Calculated properties

## reduced-density amorphous InGaZnO<sub>4</sub> (ρ = 5.53 g cm⁻³), O atom (bonded to 1 In, 2 Ga and 1 Zn; 3.73 Å from the defect) at interstitial H (charge -1; as a hydroxyl; nearest metals Zn at 2.4 Å, Zn at 2.5 Å, Zn at 2.6 Å, In at 3.3 Å and Ga at 3.4 Å)
LAK on r²SCAN geometries results
remark: such values missed their lab check; a learned potential made the glass; it may ionize in a larger cell; metals trap two of the electrons, and in HSE06 such forms are almost never as stable as charge +1; includes a lasting rearrangement of the glass
¹⁷O QCC (C_Q): 2.48 MHz